| Formula | Space group | Case | Functional | Average strain perpendicular to the loading direction [%] |
|---|---|---|---|---|
| MgSnO3 (magnesium metastannate) | R32 | -2.4% uniaxial strain along [11-20] | PBEsol | 0.764 |